Compound & Space group & Theory & Remark & Result \\
\hline
Ba2Sr2Cu & P4/mmm & DFT-PBEsol & without LO-TO splitting & top optical phonon 139 cm⁻¹ \\
Br6Cd2InNa & R3, no. 146 & DFT-PBEsol & - & elastic constant C33 32.97 GPa; elastic constant C44 7.34 GPa; highest zone-centre vibration of the computed cell 167.2 cm⁻¹; Poisson's ratio (Hill average) 0.390; longitudinal speed of sound in a polycrystal 2.819 km/s; transverse speed of sound in a polycrystal 1.198 km/s \\